compound	symmetry	case	theory	remark	result
Ga2AlP3	Imm2	-	DFT (PBE)	-	lowest optical phonon at the zone centre (negative if imaginary) 101.5 cm⁻¹
Ti₂PbSrO₆	#123	+1% biaxial strain in the (001) plane	r2SCAN+rVV10	doubtful	hole mass (harmonic mean over directions) 1.486 m_e
ZrHfH₄	#227	-	DFT (PBE)	doubtful: it includes the strain energy of another functional's geometry	formation energy -0.53 eV per atom
Zr₂LaNaO₆	#51	-	r2SCAN meta-GGA	-	volume 13.5 Å³ per atom
IrMoO5	Amm2	-2.4% biaxial strain in the (001) plane	r2SCAN meta-GGA	-	lattice constant a 3.673 Å; lattice constant b 3.827 Å; lattice constant c 12.52 Å; density 6.947 g/cm³; mean distance to the nearest neighbour 1.856 Å; shortest distance from Ir to its first shell of neighbours 1.836 Å
hafnium titanate	#115	at 3 GPa	r2SCAN meta-GGA	-	change in volume -1.549 %
6H-silicon carbide	-	started as P63mc	DFT-LDA	-	energy relative to the P3m1 structure -0.28 meV/atom
InAgPCl	#156	+4.5% biaxial strain in the (10-10) plane, other dimensions held	HSE06@PBE	-	calculated band gap 1.20 eV
Cr2O3	R-3c	-2.25% uniaxial strain along [0001]	MACE-MPA-0 (machine-learned potential)	-	energy relative to the unstrained cell 3.690 meV/atom; uniaxial stress, positive in tension -5.232 GPa
In₂TeS	#69	+2% biaxial strain in the (100) plane	DFT (PBE)	-	energy relative to the unstrained cell 2.740 meV/atom; mean in-plane stress, positive in tension 0.709 GPa
SnMg₂GeO₄	#8	-3% uniaxial strain along [100]	rev-vdW-DF2	doubtful	hole mass (harmonic mean over directions) 0.656 m_e
NiLi₂P₂O₇	#74	-	DFT (PBE)	-	formation energy -2.03 eV per atom
TiTaS₃Te	#156	-	PBE+D3(BJ)	-	calculated band gap 0.00 eV
GeSb₂Se₄	-	2D slab	DFT-LDA	doubtful	electron affinity 4.96 eV
Zr2NbN3	Cmmm	-	PET-OMat-S (machine-learned potential)	-	formation energy -1.53 eV per atom
GaIn₅N₆	#25	+3% biaxial strain in the (001) plane	DFT (PBE)	-	volume 15.6 Å³ per atom